Computed values

r2SCAN+SOC run on AuGaO2 [R-3m] (remark: The undoped crystal's own electrons and holes change the coefficient by 10 μV/K or more up to 10¹⁸ per cm³ at 300 K, up to 10²⁰ at 600 K and up to 10²⁰ at 900 K, and the second set's often at heavier doping and lower temperature too. Those values hang on the gap, and on giving electrons and holes the same relaxation time. r2SCAN usually makes a gap too narrow. HSE06 gives these bands a gap of 0.94 eV) finished: intrinsic electrical conductivity in the a direction divided by the relaxation time at 300 K = 0.081 ×10¹⁸ per Ω m s, intrinsic electrical conductivity in the a direction divided by the relaxation time at 600 K = 1.2 ×10¹⁸ per Ω m s, intrinsic electrical conductivity in the a direction divided by the relaxation time at 900 K = 3.8 ×10¹⁸ per Ω m s, undoped electrical conductivity over relaxation time along the c axis at 300 K = 0.066 ×10¹⁸ per Ω m s, undoped electrical conductivity over relaxation time along the c axis at 600 K = 1.1 ×10¹⁸ per Ω m s, undoped electrical conductivity over relaxation time along the c axis at 900 K = 3.7 ×10¹⁸ per Ω m s
r2SCAN+rVV10 and r2SCAN run on Ba2ZnSbN [P2_1/m] finished: strongest infrared line wavenumber = 556 cm^-1, IR intensity of the most intense mode = 1485 km/mol, total infrared absorption intensity = 3813 km/mol, highest polar LO phonon frequency = 614 cm^-1